CF3CHO* → CF3CO* + H* on Ir(211) by RPBE//rev-vdW-DF2 → activation energy from the adsorbed reactant 0.26 eV, apparent activation energy relative to the gas-phase reactant -0.77 eV
reaction Mo(acac)* → Mo(CH3C(O)CHC(CH2)O)* + H* on Mo(111), acac: acetylacetonate by RPBE//rev-vdW-DF2 → activation energy from the adsorbed reactant 0.57 eV
the reaction Al(C2H5)2(acac)* → Al(C2H5)(acac)* + C2H5* on Al/Rh-terminated RhAl(110), acac: acetylacetonate by RPBE//rev-vdW-DF2 (remark: DFT didn't follow the whole path; the reactant is unbound in this method, so this means little) → activation energy from the adsorbed reactant 0.53 eV
surface reaction SiO(ads) → O(ads) + Si(ads) on Rh(211) by optB88-vdW//rev-vdW-DF2 (remark: the same calculation in rev-vdW-DF2 missed its lab check) → activation energy from the adsorbed reactant 1.29 eV, apparent activation energy relative to the gas-phase reactant -2.48 eV
C2H4* → CH2CH* + H* on Ni(111) by rev-vdW-DF2 (remark: this method missed its lab check) → activation energy from the adsorbed reactant 0.60 eV, apparent activation energy relative to the gas-phase reactant -0.50 eV
SiH3Cl_ads → SiH3_ads + Cl_ads on silicon-terminated Mo3Si(110) by optB88-vdW//rev-vdW-DF2 (remark: the same calculation in rev-vdW-DF2 missed its lab check) → activation energy from the adsorbed reactant 0.24 eV, apparent activation energy relative to the gas-phase reactant -1.19 eV
reaction Ru(dmbd)* → Ru(CH3C(CH2)C(CH2)CH2)* + H* on Al-terminated RuAl(100), dmbd: 2,3-dimethylbutadiene by r2SCAN+rVV10//rev-vdW-DF2 (remark: the same calculation in rev-vdW-DF2 missed its lab check; the barrier may be too low, as DFT didn't follow the whole path) → activation energy from the adsorbed reactant 0.89 eV
the reaction CH2NH* → CH2N* + H* on Mo/Si-terminated tetragonal MoSi2(110) by optB88-vdW//rev-vdW-DF2 (remark: the same calculation in rev-vdW-DF2 missed its lab check) → activation energy from the adsorbed reactant 1.47 eV, apparent activation energy relative to the gas-phase reactant -0.61 eV
reaction Ru(C2H5)Cp(CO)2* → Ru(C2H5)Cp(CO)* + CO* on Ru(10-15) by optB88-vdW//rev-vdW-DF2 (remark: the same calculation in rev-vdW-DF2 missed its lab check) → activation energy from the adsorbed reactant 0.20 eV, apparent activation energy relative to the gas-phase reactant -3.13 eV
TaNBr2* dissociation into TaBr2* and N* on the N-terminated ε-TaN(10-11) surface by rev-vdW-DF2 (remark: this method missed its lab check; the saddle has no imaginary mode on a rigid slab) → activation energy from the adsorbed reactant 1.62 eV
scission of SiH3N(CH3)2* into SiH2N(CH3)2* and H* on the (100) face of the δ phase of Ni2Si terminated by Ni (axes b < a < c) by r2SCAN+rVV10//rev-vdW-DF2 (remark: the same calculation in rev-vdW-DF2 missed its lab check; it probably has a faster way to split) → activation energy from the adsorbed reactant 0.13 eV, apparent activation energy relative to the gas-phase reactant -2.43 eV
cleavage of adsorbed SiClF3 into adsorbed SiClF2 and one F adatom on the Si-terminated (021) face of TiSi2 in the C49 structure (lattice constants ordered a < c < b) by optB88-vdW//rev-vdW-DF2 (remark: the same calculation in rev-vdW-DF2 missed its lab check; DFT didn't follow the whole path) → activation energy from the adsorbed reactant 0.53 eV, apparent activation energy relative to the gas-phase reactant 0.21 eV
the reaction NbF4* → NbF3* + F* on Si-terminated NbSi2(10-12) by RPBE//rev-vdW-DF2 (remark: the surface itself rearranges) → activation energy from the adsorbed reactant 0.63 eV
NH2CH2CH2NH* → NH2CH2CH2N* + H* on Al/Ni-terminated NiAl(110) by RPBE//rev-vdW-DF2 → activation energy from the adsorbed reactant 1.06 eV
transfer of one H atom from adsorbed cyclo[C(CH2CH3)(SiH)CHCHCHCH] to the surface, giving cyclo[C(CH2CH3)(Si)CHCHCHCH]*, on the silicon-terminated (111) facet of NiSi2 by r2SCAN+rVV10//rev-vdW-DF2 (remark: the same calculation in rev-vdW-DF2 missed its lab check) → activation energy from the adsorbed reactant 1.04 eV
AlF2I_ads → AlF2_ads + I_ads on aluminum-terminated Al3Ti(110) by rev-vdW-DF2 (remark: this method missed its lab check) → activation energy from the adsorbed reactant 0.25 eV, apparent activation energy relative to the gas-phase reactant -2.03 eV
CH3F* → CH3* + F* on Al/Ir-terminated IrAl(110) by r2SCAN+rVV10//rev-vdW-DF2 (remark: the same calculation in rev-vdW-DF2 missed its lab check) → activation energy from the adsorbed reactant 0.97 eV, apparent activation energy relative to the gas-phase reactant 0.60 eV
acetylacetonate detachment step Al(C5H7O2)Cl* → AlCl* + C5H7O2* on Al3Sc(111) (Al/Sc-terminated), acac: acetylacetonate by rev-vdW-DF2 (remark: this method missed its lab check; DFT didn't follow the whole path) → activation energy from the adsorbed reactant 0.68 eV
the reaction CH3CH2CH3* → CH3CH2CH2* + H* on Si-terminated PtSi(011) (axes b < a < c) by r2SCAN+rVV10//rev-vdW-DF2 (remark: the same calculation in rev-vdW-DF2 missed its lab check) → activation energy from the adsorbed reactant 1.10 eV, apparent activation energy relative to the gas-phase reactant 0.75 eV
SiFN(CH3)2* → SiN(CH3)2* + F* step on the Si-terminated IrSi(011) slab (axes b < a < c) by rev-vdW-DF2 (remark: this method missed its lab check) → activation energy from the adsorbed reactant 0.92 eV
the reaction SiH2N(C(CH3)(NCH(CH3)2))(CH(CH3)2)* → iPr-amd* + SiH2* on Ni/Si-terminated NiSi(111), iPr-amd: N,N'-diisopropylacetamidinate by rev-vdW-DF2 (remark: this method missed its lab check) → activation energy from the adsorbed reactant 0.70 eV
the reaction SiHBr3* → SiHBr2* + Br* on Si-terminated tetragonal WSi2(112) by optB88-vdW//rev-vdW-DF2 (remark: the same calculation in rev-vdW-DF2 missed its lab check) → activation energy from the adsorbed reactant 0.43 eV, apparent activation energy relative to the gas-phase reactant -0.19 eV
SiHCl* → SiCl* + H* on Co/Si-terminated CoSi2(110) by r2SCAN+rVV10//rev-vdW-DF2 (remark: the same calculation in rev-vdW-DF2 missed its lab check; the top lies below the separated reactants or products) → activation energy from the adsorbed reactant -0.04 eV
*C2H5 → *CH3 + *CH2 on the Al-terminated (110) facet of Al3Ta by optB88-vdW//rev-vdW-DF2 (remark: the same calculation in rev-vdW-DF2 missed its lab check) → activation energy from the adsorbed reactant 2.00 eV
elementary step *W(CH3C(CH2)(CH3)N)((CH3)3CN) → *W((CH3)3CN) + *CH3C(CH2)(CH3)N over W(110) by r2SCAN+rVV10//rev-vdW-DF2 (remark: the same calculation in rev-vdW-DF2 missed its lab check; a ligand is bound by another atom than usual) → activation energy from the adsorbed reactant 1.01 eV
the reaction CH3CH2O* → CH3CHO* + H* on Cu(111) by optB88-vdW//rev-vdW-DF2 (remark: the same calculation in rev-vdW-DF2 missed its lab check) → activation energy from the adsorbed reactant 1.22 eV
SiH2I2* → SiH2I* + I* on Co/Si-terminated CoSi(100) by r2SCAN+rVV10//rev-vdW-DF2 (remark: the same calculation in rev-vdW-DF2 missed its lab check; an adsorbate has partly split; it probably has a faster way to split; the slab's lower magnetic state isn't used) → activation energy from the adsorbed reactant 0.14 eV
conversion of adsorbed MoO2(NH3)Br to adsorbed MoO2(HBr)(NH2) on Mo/N-terminated β-Mo2N(001) by optB88-vdW//rev-vdW-DF2 (remark: the same calculation in rev-vdW-DF2 missed its lab check; only an estimate, as no saddle converged) → activation energy from the adsorbed reactant 3.95 eV
scission of SiHCl2* into SiHCl* and Cl* on Si-terminated MnP-type RhSi(011) (cell axes ordered b < a < c) by optB88-vdW//rev-vdW-DF2 (remark: the same calculation in rev-vdW-DF2 missed its lab check) → activation energy from the adsorbed reactant 0.03 eV
AlH(CH3)Cl* → AlH(CH3)* + Cl* on Al/Co-terminated CoAl(110) by RPBE//rev-vdW-DF2 → activation energy from the adsorbed reactant 0.11 eV, apparent activation energy relative to the gas-phase reactant -1.85 eV